Calculated properties

distorted cubic TaN(100), bare, inhibitor layer of bis(dimethylamino)dimethylsilane (bound by SiMe2(NMe2)2 → SiC4H12N* + C2H6N*), 1.54 nm² surface unit cell / rev-vdW-DF2//r2SCAN+rVV10 (remark: r2SCAN+rVV10 missed its lab check on layers' densities and losses; its electronic state is in doubt) / reaction energy per added molecule (from 0 to 0.6 per nm²) -2.25 eV
bare TiN(100), inhibitor layer of acetone (bound by acetone → C3H5O* + ½ H2), 1.78 nm² cell / rev-vdW-DF2//r2SCAN+rVV10 (remark: r2SCAN+rVV10 missed its lab check on layers' densities and losses) / reaction energy per added molecule (from 0 to 0.6 per nm²) -1.12 eV
non-crystalline HfO2 with 6.7 surface OH groups per square nanometer, inhibitor layer of (dimethylamino)dimethyl(3,3,3-trifluoropropyl)silane (bound by SiMe2(C2H4CF3)(NMe2) + H* → SiC5H10F3* + C2H7N), 1.19 nm² surface unit cell / rev-vdW-DF2//r2SCAN+rVV10 (remark: r2SCAN+rVV10 missed its lab check on layers' densities and losses; one patch of a glass that a learned potential made) / reaction energy per added molecule (from 0 to 0.8 per nm²) -1.15 eV
bare Rh(111) slab, inhibitor layer of butanethiol (bound by BuSH → C4H9S* + ½ H2), 0.99 nm² surface unit cell / rev-vdW-DF2//r2SCAN+rVV10 (remark: r2SCAN+rVV10 missed its lab check on layers' densities and losses; its electronic state is in doubt) / reaction energy per added molecule (from 0 to 1 per nm²) -2.20 eV
bare Mo(110), inhibitor layer of (dimethylamino)dimethyl(3,3,3-trifluoropropyl)silane (bound by SiMe2(C2H4CF3)(NMe2) → SiC7H15NF3* + ½ H2), 1.54 nm² cell / RPBE//r2SCAN+rVV10 (remark: r2SCAN+rVV10 missed its lab check on layers' densities and losses) / reaction energy per added molecule (from 0 to 0.7 per nm²) 0.52 eV
GaN(0001) with 3/4 ML OH and 1/4 ML H2O on the top-layer Ga atoms, inhibitor layer of aniline (bound by aniline + OH* → C6H6N* + H2O), 1.05 nm² surface unit cell / r2SCAN+rVV10 (remark: this method missed its lab check on layers' densities and losses; sensitive to the site; some protons have moved; the slab has a lower form; this layer may not form) / reaction energy per added molecule (from 0 to 1 per nm²) 0.07 eV
bare Ru(10-10) slab, inhibitor layer of aniline (bound by aniline → C6H6N* + ½ H2), 0.92 nm² surface unit cell / optB88-vdW//r2SCAN+rVV10 (remark: r2SCAN+rVV10 missed its lab check on layers' densities and losses; its electronic state is in doubt; this form may be reached only by further steps) / reaction energy per added molecule (from 0 to 1.1 per nm²) -2.72 eV